{"formula": "W2Ta", "sg": "Cmmm", "xc": "DFT (PBEsol)", "remark": "without LO-TO splitting", "highest optical phonon frequency at Γ [1/cm]": 212}
{"formula": "NiAs-type ScTe", "case": "[11-20] axis strained uniaxially by -1.5%", "xc": "DFT-LDA", "average volume per atom [Å³/atom]": 23.8}
{"formula": "orthorhombic MgZn4S3Te2", "sg": "Imm2", "case": "[100] axis strained uniaxially by +2%", "xc": "hybrid DFT (HSE06)", "calculated direct gap Eg,dir [eV]": 2.156}
{"formula": "monoclinic Mg3CdO2S2", "sg": "C2", "xc": "DFT (PBEsol)", "formation energy from the elements [eV atom⁻¹]": -1.69}
{"formula": "ZrTi3Pd2", "sg": "Amm2", "xc": "DFT (PBEsol)", "formation energy from the elements [eV atom⁻¹]": -0.45}
{"formula": "tetragonal ScZrCu6", "sg": "P4/mmm", "xc": "HSE12", "DOS near EF (about ±0.2 eV) [states/eV per atom]": 0.559}
{"formula": "orthorhombic Sr2Nb2Se7", "sg": "Cmc21", "xc": "DFT (PBEsol)", "remark": "without LO-TO splitting", "highest optical phonon frequency at Γ [1/cm]": 277}
{"formula": "V6ZnAu", "sg": "Pm-3", "xc": "DFT (PBEsol)", "C44 [GPa]": 57.06, "max. atomic spin moment ms [Bohr magnetons]": 0.221, "ν_VRH": 0.333, "isotropic aggregate VP [km s⁻¹]": 5.812, "polycrystalline shear wave velocity [km s⁻¹]": 2.910, "elastic-constant Debye temperature TD [K]": 408.3}